{"compound": "Ge(111), with one H on each top Ge atom", "system": "etch step (*Ge)GeHCl2 → *GeCl + GeHCl(g) (GeHCl leaving), 1.25 nm² cell", "method": "r2SCAN+rVV10", "remark": "the saddle may be that of another motion", "zero point correction to the reaction barrier [eV]": -0.06}
{"compound": "NH2/NH-terminated β-Si3N4(0001) (6.0 NH2 nm⁻², 6.0 NH nm⁻²)", "system": "reaction N-H* + HfBr4 → N-HfBr3* + HBr (first ligand exchange), A = 1.50 nm² per surface cell", "method": "r2SCAN+rVV10", "ΔZPE‡ (transition state minus adsorbed state) [eV]": -0.04, "change in the pre-reaction adsorption energy on including ZPE [eV]": 0.04}
{"compound": "hydroxylated α-Al2O3(0001), with 15.3 bridging OH per nm²", "system": "reaction O-H* + P(NMe2)3 → O-P(NMe2)2* + HNMe2 (first ligand exchange), 1.37 nm² cell", "method": "r2SCAN+rVV10", "zero-point correction to the barrier height measured from the adsorbed reactants [eV]": 0.00, "vibrational zero-point contribution to the saddle-point energy relative to the reactants at infinite separation [eV]": 0.01, "vibrational zero-point contribution to the adsorption energy ΔE_ads in the pre-reaction complex [eV]": 0.00, "ΔZPVE from isolated reactants to isolated products [eV]": -0.05}
{"compound": "(2×2) reconstruction of clean InP(111)A", "system": "reaction Sb(CH3)3(g) → Sb(CH3)2* + CH3* (dissociative adsorption; Sb(CH3)2 goes to the P atom and CH3 to the In atom) at two bonded surface atoms (bare In and bare P), A = 1.80 nm² per surface cell", "method": "r2SCAN+rVV10", "remark": "its electronic state is in doubt", "ΔZPE‡ (transition state minus adsorbed state) [eV]": -0.05, "change in the transition-state energy on including ZPE, versus separated reactants [eV]": -0.01}
{"compound": "bare (110) facet of InAs", "system": "etch step (*As)(*AsCl)(*Cl)2InCl → the surface without it + InCl3(g) (InCl3 leaving; once the site has reacted with 3 Cl2), surface area of 1.57 nm² per cell", "method": "r2SCAN+rVV10", "remark": "the saddle covers only part of the step", "change in zero-point energy from initial state to transition state [eV]": -0.02}
{"compound": "geminal-silanol-terminated α-quartz SiO2(0001) (9.7 OH nm⁻²)", "system": "etch step (*O)SiF3 + CH3F(g) → *OCH3 + SiF4(g) (CH3F breaking the last Si-O back bond; once the site has reacted with 1 HF), simulation cell of 1.44 nm²", "method": "r2SCAN+rVV10", "remark": "other bonds change too", "ΔZPE‡ (relative to the adsorbed state) [eV]": 0.01, "transition-state ZPVE relative to that of the separated reactants [eV]": 0.04, "zero-point correction ΔE_ZPE to the energy of reaction from isolated reactants to isolated products [eV]": 0.04}
{"compound": "bare GeO2 rutile (110)", "system": "etch step *OH + *OH → *O + H2O(g) (H2O forming from OH and a neighbouring OH; once the site has reacted with 2 HF), simulation cell of 1.07 nm²", "method": "r2SCAN+rVV10", "remark": "sensitive to the slab's thickness; the initial surface may have a lower form", "zero point correction to the reaction barrier [eV]": -0.15, "ΔZPE of reaction to the separated products [eV]": -0.16}
{"compound": "otherwise H-covered 4H-SiC(000-1)", "system": "reaction H2O(g) → OH* + H* (dissociative adsorption) at two neighbouring top atoms (bare C and bare C), A = 0.98 nm² per surface cell", "method": "r2SCAN+rVV10", "ΔZPE‡ (transition state minus adsorbed state) [eV]": -0.08, "change in the transition-state energy on including ZPE, versus separated reactants [eV]": -0.04, "change in the pre-reaction adsorption energy on including ZPE [eV]": 0.04, "ΔZPE of reaction (separated reactants → product) [eV]": 0.12}
{"compound": "H-covered Si(111)", "system": "reaction GeH3SiH3(g) + H* → GeH3* + SiH4(g) (exchange with a surface group; the molecule's Ge atom gives one of its own H atoms to the leaving group, and takes the surface's) at a surface Si atom, 1.15 nm² cell", "method": "r2SCAN+rVV10", "zero-point correction to the barrier height measured from the adsorbed reactants [eV]": -0.06, "vibrational zero-point contribution to the saddle-point energy relative to the reactants at infinite separation [eV]": -0.05, "vibrational zero-point contribution to the adsorption energy ΔE_ads in the pre-reaction complex [eV]": 0.02, "ΔZPVE from isolated reactants to isolated products [eV]": -0.02}
{"compound": "GaAs(110) surface terminated by one OH per top-layer Ga and one H per top-layer As", "system": "reaction O-H* + ZnEt2 → O-ZnEt* + C2H6 (first ligand exchange), A = 1.35 nm² per surface cell", "method": "r2SCAN+rVV10", "ΔZPE‡ (transition state minus adsorbed state) [eV]": -0.11, "change in the transition-state energy on including ZPE, versus separated reactants [eV]": -0.07, "change in the pre-reaction adsorption energy on including ZPE [eV]": 0.04, "difference in zero-point energy between the separated products and the separated reactants (products minus reactants) [eV]": 0.04}
{"compound": "hydroxylated monoclinic ZrO2 (-111) with a bridging OH density of 4.5 nm⁻²", "system": "reaction O-Zr(OMe)3* + H2O → O-Zr(OH)(OMe)2* + MeOH (co-reactant's ligand exchange; following O-H* + Zr(OMe)4 → O-Zr(OMe)3* + MeOH; the grafted Zr is bonded to two O of the surface), in-plane supercell area of 1.33 nm²", "method": "r2SCAN+rVV10", "zero-point correction to the barrier height measured from the adsorbed reactants [eV]": -0.11, "vibrational zero-point contribution to the saddle-point energy relative to the reactants at infinite separation [eV]": -0.01, "vibrational zero-point contribution to the adsorption energy ΔE_ads in the pre-reaction complex [eV]": 0.10, "ΔZPVE from isolated reactants to isolated products [eV]": 0.04}
{"compound": "fivefold site of GaF3(01-12)", "system": "ligand transfer F* + GeCl4 → Cl* + GeFCl3, which hands Cl to a top Ga atom (originally bonded to 5 F), surface area of 2.01 nm² per cell", "method": "r2SCAN+rVV10", "zero-point energy correction to the activation barrier, relative to the adsorbed state [eV]": 0.00, "difference in zero-point vibrational energy between the transition state and the separated reactants [eV]": 0.02, "ZPE contribution to the adsorption energy of the unreacted adsorbed state [eV]": 0.02}